Computed values

Q: What does HISS give for a free-standing 2D crystal of SiBiTe3?
A: The computed widest DOS gap near the Fermi level EF is 2.323 eV and the computed occupied-unoccupied gap is 2.323 eV.

Q: What does WC give for Cu2GeO3 (space group Cc) (remark: doubtful: it includes the strain energy of another functional's geometry)?
A: The formation energy from the elements is -0.84 eV atom⁻¹.

Q: What does r2SCAN give for the (100) surface of FeRh2Sn (space group I4/mmm) (6.1 Å film)?
A: The density of states within about 0.2 eV of the Fermi energy is 0.704 states/eV per atom, the spin polarization P close to the Fermi level is -45.81 % and the maximum local spin moment is 3.466 μB.

Task: estimate the TM result for NiAsO4 (space group I41md).
Answer: maximum local spin moment 0.920 μB

Task: estimate the SG4 result for Ga4B2As3Sb3 (space group P3m1).
Answer: formation energy from the elements 0.23 eV atom⁻¹

Q: What does GAM give for substitutional As on the Sb site (next to 3 Ga and 1 In) in ordered In0.25Ga0.75P0.25Sb0.75 (space group P1) (1 in 12) (remark: doubtful: it includes the strain energy of another functional's geometry)?
A: The energy of substitution is -0.28 eV.

Task: estimate the r2SCAN result for the (010) AgGe2As3 surface (space group Cc) (12.2 Å film).
Answer: ionization energy 4.82 eV

Q: What does r2SCAN give for the (100) surface of Hf2CuIn (space group I4/mmm) (11.0 Å film)?
A: The density of states within about 0.2 eV of the Fermi energy is 0.850 states/eV per atom.

Q: What does M06-SX give for NaLi2CrO4 (space group I-42m) (remark: doubtful)?
A: The computed widest DOS gap near the Fermi level EF is 2.821 eV.

Q: What does r2SCAN give for neutral antisite Ag on the Au sublattice in SnAg2Au (space group P4/mmm) (32-atom cell)?
A: The density of states within about 0.4 eV of the Fermi energy is 0.291 states/eV per atom.

Q: What does SCAN give for a neutral Pd vacancy (4-fold site) in AgPdO2 (space group C2/m) (24-atom cell) (remark: doubtful: the moment doesn't fit the electron count, so bands are partly filled on this k-mesh)?
A: The net spin magnetisation per cell is 1.514 μB and the maximum local spin moment is 0.223 μB.

Task: estimate the HSE06+D3(BJ) result for a free-standing 2D crystal of UO2Br (space group Cmcm) (1 layer).
Answer: maximum local spin moment 0.867 μB